compound  system  theory  remark  core-level Ga 2p3/2 binding energy (from the vacuum level of the adsorbate-free surface, calibrated to one measured line) [eV]
amorphous InGaZnO4 with a surface OH density of 6.9 nm⁻²  surface Ga atom (bonded to 3 O, and to O of the adsorbate; 1.3 Å below the adsorbate-free surface's top heavy atom) beside intact adsorbed hexafluoroacetylacetone (enol), adsorbate coverage of 0.86 per nm²  r²SCAN ΔSCF on r²SCAN+rVV10 geometries  its lab check passed, but had no case like this; one small patch, and a learned potential made the glass; the surface is metastable, as it has a lower form; its calibration, in a metal, may not carry over; at best metastable, as a reacted form is lower; a bond of the surface opens  1122.58
bare GaN(10-10)  surface Ga atom (bonded to 3 N, and to N of the adsorbate; 0.1 Å below the adsorbate-free surface's top heavy atom) beside intact adsorbed aniline, coverage 1.01 per nm²  HSE06 ΔSCF on r²SCAN+rVV10 geometries  its lab check passed, but had no case like this; its calibration, in a metal, may not carry over  1121.87
pristine GaAs(110)  surface Ga atom (bonded to 3 As, and to S of the adsorbate; 0.4 Å below the adsorbate-free surface's top heavy atom) beside intact adsorbed EtSH, adsorbate coverage of 0.74 per nm²  r²SCAN ΔSCF on r²SCAN+rVV10 geometries  its lab check passed, but had no case like this; its calibration, in a metal, may not carry over  1121.90
hydroxyl-terminated beta-Ga2O3 (010) surface carrying 5.8 OH/nm² at terminal sites and 5.8 OH/nm² at bridging sites  surface Ga atom (bonded to 4 O, and to S of the adsorbate; 1.9 Å below the adsorbate-free surface's top heavy atom) beside the adsorbed product of the step OH* + EtSH → SEt* + H2O, adsorbate coverage of 0.73 per nm²  r²SCAN ΔSCF on r²SCAN+rVV10 geometries  its lab check passed, but had no case like this; its calibration, in a metal, may not carry over; the product may have lower forms  1122.51